{"compound": "CuAu-ordered AlGaAs₂", "system": "La_Ga defect, ordered phase of the alloy", "method": "r2SCAN", "remark": "this charge state isn't settled", "d_min(La–As), q = 0 [Å]": 2.80, "off-center distance of the La dopant, charge state 0 [Å]": 0.91}
{"compound": "zinc-blende InAs", "system": "La_In defect", "method": "HSE06", "remark": "this charge state isn't settled", "d_min(La–As), q = 0 [Å]": 2.82, "off-center distance of the La dopant, charge state 0 [Å]": 0.35}